Simulation summary

Crystal & Space group & Method & Remark & Result \\
\hline
FrCoVF$_{6}$ & C2/m & r2SCAN+U & - & NN V–F separation 1.91 Å; NN Co–F separation 1.99 Å; NN Fr–F separation 3.13 Å \\
AlSnSe$_{2}$ & I4/mcm & r2SCAN+rVV10 & - & hyperbolic bandwidth 0.63 eV; average interband contribution to Im(ε) in the 800–2500 nm range 5.6 \\
MgFeSnF$_{6}$ & C2 & r2SCAN+U & - & average volume of magnesium atoms by Bader partitioning 4.5 Å³; average volume of iron atoms by Bader partitioning 10.0 Å³; average volume of tin atoms by Bader partitioning 20.4 Å³; average volume of fluorine atoms by Bader partitioning 15.4 Å³ \\
CaIrPtGe2 & I-4m2 & r2SCAN & - & density of states at the Fermi energy including spin-orbit interaction 0.34 per eV per atom \\
YSc$_{2}$HfRh$_{4}$ & R$\bar{3}$m & r2SCAN & - & formation energy from the elements -0.97 eV per atom \\
YFe4Sb2 & P42/mnm & r2SCAN & - & density of states at the Fermi energy including spin-orbit interaction 0.55 per eV per atom \\
K2Mn3(AsO4)3 & C2/c & HSE06 & - & calculated spin-resolved band gap (one channel) 4.08 eV \\
Ti$_{4}$Ni$_{4}$Ge$_{7}$ & I4/mmm & r2SCAN & - & elastic tensor component C$_{11}$ 293 GPa; elastic tensor component C$_{12}$ 103 GPa; elastic tensor component C$_{13}$ 90.4 GPa; elastic tensor component C$_{33}$ 285 GPa; elastic tensor component C$_{44}$ 75.2 GPa; elastic tensor component C$_{66}$ 89.0 GPa \\
La$_{3}$Rh$_{4}$Ge$_{2}$ & C2/m & r2SCAN & - & interband contribution to ε$_{2}$ at 3 eV 14; interband contribution to ε$_{2}$ at 5 eV 7.3 \\
CaCuV$_{2}$O$_{7}$ & P2/c & r2SCAN+U & - & Cu 3d orbital occupancy per atom 9.1; centre of gravity of the occupied Cu 3d states with respect to the top of the valence band -3.10 eV; V 3d orbital occupancy per atom 2.9; centre of gravity of the occupied V 3d states with respect to the top of the valence band -3.17 eV; O 2p orbital occupancy per atom 4.9; centre of gravity of the occupied O 2p states with respect to the top of the valence band -2.21 eV \\
HfZrNi & Fddd & r2SCAN & - & Hf 5d PDOS at E$_{F}$ (states/eV/Hf atom) 1.06; Zr 4d PDOS at E$_{F}$ (states/eV/Zr atom) 1.03; Ni 3d PDOS at E$_{F}$ (states/eV/Ni atom) 0.46 \\
C$_{11}$H$_{20}$N$_{2}$O$_{4}$ & P$\bar{1}$ & r2SCAN+rVV10 & - & B$_{0}$ 15 GPa \\
LaRh$_{6}$Sn$_{3}$Si & P$\bar{6}$m2 & r2SCAN & - & La 5d PDOS at E$_{F}$ (states/eV/La atom) 0.37; La 4f PDOS at E$_{F}$ (states/eV/La atom) 0.053; Rh 4d PDOS at E$_{F}$ (states/eV/Rh atom) 0.62; Sn 5s PDOS at E$_{F}$ (states/eV/Sn atom) 0.024; Sn 5p PDOS at E$_{F}$ (states/eV/Sn atom) 0.17; Si 3p PDOS at E$_{F}$ (states/eV/Si atom) 0.12 \\
TlPm(SO4)2 & C2/m & HSE06 & 4f levels left out & calculated VBM–CBM gap 6.67 eV \\
Ca$_{4}$AlP & P2/c & r2SCAN & - & optical absorption per unit volume of a small spherical particle in water between 400 and 700 nm 25 μm²/μm³; optical absorption per unit volume of a small spherical particle in water between 700 and 1350 nm 7.5 μm²/μm³ \\
Zr$_{3}$Al$_{2}$ & P4$_{2}$/mnm & r2SCAN & - & ħω_p 2.67 eV; rms Fermi velocity ⟨v_F²⟩^(1/2) 2.25 ×10⁵ m/s; ρ$_{0λ}$ product 17.0 ×10⁻¹⁶ Ω m²; minimum plasma frequency 2.12 eV; ħω_p (max) 3.52 eV; ρλ product along the best axis 10.7 ×10⁻¹⁶ Ω m² \\
TlCrGeSe$_{3}$ & P2$_{1}$/m & r2SCAN+rVV10 & - & Curie temperature 69 K; magnetic ordering temperature in the mean-field approximation 211 K; paramagnetic Curie–Weiss temperature 211 K; magnon bandwidth W 56 meV \\
Cs2CuCmCl6 & Fm-3m & r2SCAN+rVV10 shifted to the HSE06 gap & - & direct absorption onset at α = 10 μm⁻¹ 4.63 eV; absorption coefficient at 589 nm from direct transitions 0.00 per μm; ideal solar cell efficiency η (thickness L = 0.5 μm, direct absorption) 0.0 % \\
La$_{5}$Pt$_{5}$Au$_{2}$ & C2/m & r2SCAN & - & color coordinate L* 71; CIE 1976 a* coordinate 2; CIE b* -1; CIELAB chroma C* 2 \\
GaAsSeS3 & P1 & r2SCAN+rVV10 shifted to the HSE06 gap & - & long-wavelength limit of the optical refractive index n$_{∞}$ 2.49; high-frequency dielectric constant 6.22; 589 nm refractive index 2.67; birefringence Δn at long wavelengths 0.090; birefringence at a wavelength of 589 nm 0.094; direct absorption onset at α = 1 μm⁻¹ 2.90 eV \\
CaRu$_{4}$P$_{3}$ & P4/mmm & r2SCAN & - & reflectivity at 450 nm 48 %; reflectivity at 550 nm 39 %; reflectivity at 633 nm 41 %; reflectivity at 650 nm 43 % \\
ZnBeSe$_{2}$ & I$\bar{4}$2d & r2SCAN & - & electric field gradient V$_{zz}$ at Zn 1.10 ×10²¹ V/m²; EFG asymmetry parameter η at the Zn site 0.00; absolute value of eQV_zz/h at the zinc nucleus 3.26 MHz; highest pure quadrupole resonance frequency of zinc 0.977 MHz; electric field gradient V$_{zz}$ at Be -0.032 ×10²¹ V/m²; EFG asymmetry parameter η at the Be site 0.00 \\
P & Pmna & r2SCAN+rVV10 & elastically unstable & elastic tensor component C$_{11}$ 202 GPa; elastic tensor component C$_{12}$ -6.0 GPa; elastic tensor component C$_{13}$ 36.3 GPa; elastic tensor component C$_{22}$ 41.1 GPa; elastic tensor component C$_{23}$ -12.5 GPa; elastic tensor component C$_{33}$ 47.5 GPa \\
C$_{6}$H$_{10}$N$_{8}$O$_{8}$Zn$_{3}$ & P2$_{1}$/c & r2SCAN+rVV10 shifted to the HSE06 gap & - & direct absorption onset at α = 1 μm⁻¹ 6.37 eV; calculated absorption onset energy minus bandgap 0.15 eV; direct absorption onset at α = 10 μm⁻¹ 7.09 eV; absorption coefficient at 589 nm from direct transitions 0.00 per μm; ideal solar cell efficiency η (thickness L = 0.5 μm, direct absorption) 0.0 % \\